Dy2PS (R-3m) / r²SCAN / optical transmission window width above the lowest-energy plasmon 0.32 eV / spectral width of the hyperbolic region 0.00 eV / chroma 23 / L* value 42 / a* -9 / b* value -21
LiY3O3N (Pm-3m) / r²SCAN / optical transmission window width above the lowest-energy plasmon 0.10 eV / spectral width of the hyperbolic region 0.00 eV / chroma 44 / L* value 44 / a* -15 / b* value 42
BaSr8La3O12 (P4/mmm) / r²SCAN / optical transmission window width above the lowest-energy plasmon 0.21 eV / spectral width of the hyperbolic region 0.00 eV / chroma 23 / L* value 30 / a* -2 / b* value 23
CaLuHf2N4 (P2/m) / r²SCAN / optical transmission window width above the lowest-energy plasmon 0.95 eV / spectral width of the hyperbolic region 0.00 eV / chroma 30 / L* value 32 / a* 3 / b* value -30
Y14N9S5 (R-3m) / r²SCAN / optical transmission window width above the lowest-energy plasmon 0.00 eV / spectral width of the hyperbolic region 0.50 eV / chroma 31 / L* value 43 / a* 31 / b* value 3
LiSrO (P4/nmm) / r²SCAN / optical transmission window width above the lowest-energy plasmon 0.67 eV / spectral width of the hyperbolic region 0.66 eV / chroma 26 / L* value 50 / a* 25 / b* value -8
NbS4 (P4/mcc) / r²SCAN / optical transmission window width above the lowest-energy plasmon 0.19 eV / spectral width of the hyperbolic region 0.61 eV / chroma 6 / L* value 63 / a* 3 / b* value -4
NaAs (Immm) / r²SCAN / optical transmission window width above the lowest-energy plasmon 0.11 eV / spectral width of the hyperbolic region 3.43 eV / chroma 3 / L* value 75 / a* 1 / b* value 3
AcTiO3 (Pm-3m) / r²SCAN / optical transmission window width above the lowest-energy plasmon 2.38 eV / chroma 54 / L* value 32 / a* 53 / b* value 7 / minimum plasma energy over polarizations 1.78 eV
CaY3Te4 (Pm-3m) / r²SCAN / optical transmission window width above the lowest-energy plasmon 0.00 eV / spectral width of the hyperbolic region 0.00 eV / chroma 40 / L* value 38 / a* 37 / b* value -15
Sr3NdGe4O12 (P4/mmm) / r²SCAN+rVV10 / optical transmission window width above the lowest-energy plasmon 4.02 eV / chroma 20 / L* value 18 / b* value -20 / minimum plasma energy over polarizations 3.27 eV / ωp,mid/ωp,max (principal values) 1
Ca2Th4P5 (I4/mmm) / r²SCAN / optical transmission window width above the lowest-energy plasmon 0.00 eV / spectral width of the hyperbolic region 0.00 eV / chroma 13 / L* value 52 / a* -2 / b* value -13
Y2BiO2 (I4/mmm) / r²SCAN / optical transmission window width above the lowest-energy plasmon 0.40 eV / spectral width of the hyperbolic region 1.96 eV / chroma 47 / L* value 69 / a* 28 / b* value 38
HfN (P63/mmc) / r²SCAN / optical transmission window width above the lowest-energy plasmon 0.00 eV / spectral width of the hyperbolic region 0.00 eV / chroma 7 / L* value 90 / a* -1 / b* value 7
Sm8Bi3O9 (I-4m2) / r²SCAN / optical transmission window width above the lowest-energy plasmon 0.63 eV / spectral width of the hyperbolic region 1.72 eV / chroma 41 / L* value 46 / a* 41 / b* value -1
AgCuZnGaS4 (I-4) / r²SCAN+rVV10 / optical transmission window width above the lowest-energy plasmon 0.85 eV / spectral width of the hyperbolic region 0.00 eV / chroma 9 / L* value 43 / a* -4 / b* value -7